Calculations on ordered Hf0.5Ti0.5 [Cmcm] with r2SCAN yield a saturation magnetization of 0.048 T and a spin polarization at the Fermi level of -9 %.
With r2SCAN, we obtain for FeRh2Zn [P4/mmm] an elastic modulus c11 of 305 GPa, an elastic modulus c12 of 167 GPa, an elastic modulus c13 of 159 GPa, an elastic modulus c33 of 294 GPa, an elastic modulus c44 of 118 GPa and an elastic modulus c66 of 123 GPa.